Computed values

Within DFT (r2SCAN), ScNiAl (Cmcm) is found to have a shear modulus of 68 GPa and an E-modulus of 172 GPa.
Within DFT (r2SCAN), HfMnP (Pnma) is found to have a shear modulus of 119 GPa and an E-modulus of 292 GPa.
VGeSi (P3_212) was studied in DFT (r2SCAN), where its shear modulus equals 138 GPa and its E-modulus equals 323 GPa.
Within r2SCAN+rVV10, Be2I3Br (C2) is found to have a shear modulus of 12 GPa and an E-modulus of 29 GPa.
Within DFT (r2SCAN), GdPdAuIn (R-3m) is found to have a shear modulus of 23 GPa and an E-modulus of 64 GPa.
Within DFT (r2SCAN), ScSiB (Imma) is found to have a shear modulus of 120 GPa and an E-modulus of 285 GPa.
NbGa5 (P4/mmm) was studied in DFT-PBE, where its shear modulus equals 42 GPa and its E-modulus equals 109 GPa.
Co9Ga8Ge2 (R-3m) was studied in DFT (r2SCAN), where its shear modulus equals 87 GPa and its E-modulus equals 225 GPa.
CuAu-ordered CuAlSe2 was studied in DFT (r2SCAN), where its shear modulus equals 31 GPa and its E-modulus equals 81 GPa.
Al(OH)F2 (C2/m) was studied in DFT (r2SCAN), where its shear modulus equals 42 GPa and its E-modulus equals 103 GPa.
SrPbV2O6 (I4mm) was studied in r2SCAN+U, where its shear modulus equals 37.4 GPa and its E-modulus equals 93.3 GPa.
Within DFT-PBE, Ti2TaB6 (P6/mmm) is found to have a shear modulus of 244.9 GPa and an E-modulus of 565 GPa.
Within DFT (r2SCAN), YPt2Sn (P6_3/mmc) is found to have a shear modulus of 54 GPa and an E-modulus of 144 GPa.
Experiment gives BeAl2O4 (Pnma) a Young's modulus of 446 GPa. Experiment gives BeAl2O4 (olivine, Pnma) a shear modulus of 158.58 GPa (298 K, Hill average from single-crystal constants, ultrasonic pulse). Within DFT (r2SCAN), BeAl2O4 (P6_3mc) is found to have a shear modulus of 166 GPa and an E-modulus of 403 GPa.
beta-DyH2 was studied in DFT-PBE, where its shear modulus equals 53 GPa and its E-modulus equals 131 GPa.
Sc3OsAl5 (P-62m) was studied in DFT (r2SCAN), where its shear modulus equals 63 GPa and its E-modulus equals 156 GPa.
Within DFT (r2SCAN), ordered Zr0.2Ti0.8N (C2/m) is found to have a shear modulus of 179 GPa and an E-modulus of 442 GPa.
Within r2SCAN+rVV10, RbCuSb2Se2S2 (Cmcm) is found to have a shear modulus of 20.6 GPa and an E-modulus of 53.9 GPa.
BiCuPdO4 (C2/c) was studied in r2SCAN+rVV10, where its shear modulus equals 47.4 GPa and its E-modulus equals 130 GPa.
Within r2SCAN+rVV10, SiNF (P3m1) is found to have a shear modulus of 50.2 GPa and an E-modulus of 126 GPa.
Within r2SCAN+rVV10, Li2Te2O5 (C2/c) is found to have a shear modulus of 23 GPa and an E-modulus of 57 GPa.
Within DFT (r2SCAN), B2 LaAg is found to have a shear modulus of 18 GPa and an E-modulus of 49 GPa.
Within DFT-PBE, LaNiZn (Pnma) is found to have a shear modulus of 16.3 GPa and an E-modulus of 45 GPa.
Ca3Al2Si2B12 (I4/mmm) was studied in DFT (r2SCAN), where its shear modulus equals 66 GPa and its E-modulus equals 169 GPa.